First-principles data

unsupported (001) nanosheet comprising 6 cationic layers of t-ZrO2 (P42/nmc), hkl for a 3.6 × 3.6 × 5.2 Å cell, ε_biax = -1.5%, bare by r2SCAN+rVV10 (remark: not checked against measurements) → mean cation Bader charge QB in cation layer 1 from the surface, averaged over the upper and lower faces 2.60 e, mean cation Bader charge QB in cation layer 2 from the surface, averaged over the upper and lower faces 2.67 e, mean cation Bader charge QB in cation layer 3 from the surface, averaged over the upper and lower faces 2.67 e
atomic H adsorbed on Mo(321) precovered with 7.8 H per nm², 1.67 nm² cell by optB88-vdW//rev-vdW-DF2 (remark: the same calculation in rev-vdW-DF2 missed its lab check on clean surfaces; the clean surface's cell may differ in width) → ΔE_ads relative to the clean surface (positive = weaker adsorption) 0.10 eV
zinc-blende InP (F-43m), K on In's site by r2SCAN+rVV10 → nearest-neighbor K-P distance (charge state 0) 2.94 Å, displacement of K from the lattice site in charge state 0 1.32 Å, nearest-neighbor K-P distance (charge state -1) 2.79 Å, displacement of K from the lattice site in charge state -1 1.05 Å, nearest-neighbor K-P distance (charge state -2) 2.84 Å, displacement of K from the lattice site in charge state -2 1.07 Å
gaseous ScHCl2, name: dichlorohydridoscandium by ωB97X-D3(BJ) → Sc partial atomic charge (Hirshfeld) 0.71 e, H partial atomic charge (Hirshfeld) -0.21 e, Hirshfeld charge q(Cl) per atom -0.25 e